Simulation summary

At the LAK on r²SCAN geometries level, an O atom (bonded to 2 In and 2 Zn; 3.53 Å from the defect) at interstitial H (charge +1; as a hydroxyl; nearest metals Zn at 2.5 Å, In at 2.8 Å, In at 2.8 Å, Ga at 3.0 Å and In at 3.1 Å) in InGaZnO4 quenched into the amorphous state at 270 K ps⁻¹ (remark: such values missed their lab check; a learned potential made the glass) shows an oxygen-17 quadrupolar coupling C_Q of 2.83 MHz.
According to DFT (r2SCAN), an O atom (bonded to 3 In; 3.61 Å from the defect) at interstitial H (charge -1; as H on metal; nearest metals In at 1.8 Å, In at 2.0 Å, Ga at 2.8 Å, In at 3.0 Å and Ga at 3.1 Å) in amorphous InGaO_x (In/Ga = 3/1) (remark: such values missed their lab check; a learned potential made the glass; usually not the lowest form at this charge) has an oxygen-17 quadrupolar coupling C_Q of 5.33 MHz and a quadrupolar asymmetry of 0.56.
At the DFT (r2SCAN) level, an O atom (bonded to 2 Ga and 1 Zn at 1.82 to 1.97 Å) in amorphous In-Ga-Zn-O (In:Ga:Zn = 2:2:1) (defect-free, quenched sample 6) (remark: such values missed their lab check; a learned potential made the glass) shows an oxygen-17 quadrupolar coupling C_Q of 5.01 MHz and a quadrupolar asymmetry of 0.56.
At the LAK on r²SCAN geometries level, an O atom (bonded to 1 In and 2 Ga; 3.69 Å from the defect) at interstitial H (charge +1; as a hydroxyl; nearest metals Zn at 2.4 Å, In at 2.6 Å, Ga at 2.7 Å, In at 3.1 Å and In at 3.1 Å) in amorphous In-Ga-Zn-O (In:Ga:Zn = 3:1:1) (remark: such values missed their lab check; a learned potential made the glass) shows an oxygen-17 quadrupolar coupling C_Q of 4.73 MHz.
At the DFT (r2SCAN) level, an O atom (bonded to 2 Ga and 1 Zn at 1.85 to 2.03 Å) in amorphous In-Ga-Zn-O (In:Ga:Zn = 1:3:2) (defect-free, quenched sample 7) (remark: such values missed their lab check; a learned potential made the glass; the sign means little, as η is near 1) shows an oxygen-17 quadrupolar coupling C_Q of 4.99 MHz and a quadrupolar asymmetry of 0.91.
At the DFT (r2SCAN) level, an O atom (bonded to 1 In and 2 Ga; 3.60 Å from the defect) at an O vacancy (charge +2; the missing O was bonded to 2 In and 1 Ga; nearest metals In at 2.0 Å, In at 2.4 Å, Ga at 2.6 Å, Ga at 3.0 Å and Ga at 3.4 Å) in amorphous In-Ga-Zn-O (In:Ga:Zn = 3:2:1) (remark: such values missed their lab check; a learned potential made the glass) shows an oxygen-17 quadrupolar coupling C_Q of 5.94 MHz and a quadrupolar asymmetry of 0.18.
According to HSE06 on r²SCAN geometries, an O atom (bonded to 1 In and 2 Zn; 3.06 Å from the defect) at an O vacancy holding one H (charge +1; as H on metal; the missing O was bonded to 2 In and 1 Zn; nearest metals In at 2.0 Å, Zn at 2.1 Å, In at 2.2 Å, In at 3.1 Å and Zn at 3.7 Å) in amorphous In-Zn oxide (In:Zn = 1:1) (remark: such values missed their lab check; a learned potential made the glass) has an oxygen-17 quadrupolar coupling C_Q of 4.97 MHz.
At the DFT (r2SCAN) level, an O atom (bonded to 2 In, 1 Ga and 1 Zn; 3.51 Å from the defect) at an O vacancy (charge 0; the missing O was bonded to 3 In and 1 Zn; nearest metals Zn at 1.7 Å, In at 2.1 Å, In at 2.1 Å, In at 2.6 Å and In at 3.5 Å) in amorphous In-Ga-Zn oxide (In:Ga:Zn = 2:1:1) (remark: such values missed their lab check; a learned potential made the glass) shows an oxygen-17 quadrupolar coupling C_Q of 3.32 MHz and a quadrupolar asymmetry of 0.54.
According to HSE06 on r²SCAN geometries, an O atom (bonded to 1 In and 2 Ga; 3.08 Å from the defect) at an O vacancy holding two H (charge 0; as two H on metals; the missing O was bonded to 1 In, 2 Ga and 1 Zn; nearest metals Zn at 1.9 Å, Ga at 2.0 Å, In at 2.2 Å, Ga at 3.0 Å and Ga at 3.2 Å) in amorphous In-Ga-Zn-O (In:Ga:Zn = 1:2:1) (remark: such values missed their lab check; a learned potential made the glass; includes a lasting rearrangement of the glass) has an oxygen-17 quadrupolar coupling C_Q of 6.05 MHz.
According to HSE06 on r²SCAN geometries, an O atom (bonded to 3 In; 2.59 Å from the defect) at interstitial H (charge -1; as H on metal; nearest metals In at 1.8 Å, In at 2.0 Å, In at 2.8 Å, In at 3.2 Å and In at 3.3 Å) in a-In2O3 (remark: such values missed their lab check; a learned potential made the glass; usually not the lowest form at this charge) has an oxygen-17 quadrupolar coupling C_Q of 5.78 MHz.
At the HSE06 on r²SCAN geometries level, an O atom (bonded to 2 In and 2 Ga; 3.01 Å from the defect) at an O vacancy holding one H (charge +1; as H on metal; the missing O was bonded to 4 In; nearest metals In at 2.2 Å, In at 2.3 Å, In at 2.4 Å, In at 2.5 Å and In at 3.7 Å) in amorphous In-Ga oxide (In:Ga = 1:1) (remark: such values missed their lab check; a learned potential made the glass) shows an oxygen-17 quadrupolar coupling C_Q of 2.65 MHz.
At the DFT (r2SCAN) level, an O atom (bonded to 1 In and 2 Ga; 3.66 Å from the defect) at interstitial H (charge +1; as a hydroxyl; nearest metals Ga at 2.4 Å, In at 2.6 Å, In at 2.9 Å, Zn at 3.0 Å and Ga at 3.1 Å) in amorphous In-Ga-Zn-O (In:Ga:Zn = 2:3:1) (remark: such values missed their lab check; a learned potential made the glass; includes a lasting rearrangement of the glass) shows an oxygen-17 quadrupolar coupling C_Q of 5.38 MHz and a quadrupolar asymmetry of 0.05.
According to LAK on r²SCAN geometries, an O atom (bonded to 2 In and 1 Ga; 3.13 Å from the defect) at an O vacancy holding one H (charge +1; as H on metal; the missing O was bonded to 1 In and 3 Zn; nearest metals Zn at 2.0 Å, In at 2.1 Å, Zn at 2.4 Å, Zn at 2.5 Å and Zn at 3.4 Å) in amorphous In-Ga-Zn-O (In:Ga:Zn = 3:1:2) (remark: such values missed their lab check; a learned potential made the glass) has an oxygen-17 quadrupolar coupling C_Q of 4.90 MHz.
At the HSE06 on r²SCAN geometries level, an O atom (bonded to 3 In and 1 Zn at 1.92 to 2.48 Å) in amorphous In-Ga-Zn-O (In:Ga:Zn = 5:1:3) (defect-free, quenched sample 2) (remark: such values missed their lab check; a learned potential made the glass) shows an oxygen-17 quadrupolar coupling C_Q of 2.95 MHz.
According to HSE06 on r²SCAN geometries, an O atom (bonded to 2 In and 1 Ga; 3.02 Å from the defect) at interstitial H (charge +1; as a hydroxyl; nearest metals Ga at 2.5 Å, In at 2.7 Å, Ga at 2.8 Å, In at 3.1 Å and Ga at 3.2 Å) in amorphous In-Ga-Zn-O (In:Ga:Zn = 1:4:1) (remark: such values missed their lab check; a learned potential made the glass) has an oxygen-17 quadrupolar coupling C_Q of 4.68 MHz.
According to HSE06 on r²SCAN geometries, an O atom (bonded to 2 In, 1 Ga and 1 Zn; 3.16 Å from the defect) at an O vacancy (charge 0; the missing O was bonded to 3 In; nearest metals In at 1.5 Å, In at 2.1 Å, In at 2.5 Å, Zn at 2.8 Å and Zn at 3.3 Å) in amorphous In-Ga-Zn oxide (In:Ga:Zn = 4:2:3) (remark: such values missed their lab check; a learned potential made the glass) has an oxygen-17 quadrupolar coupling C_Q of 2.75 MHz.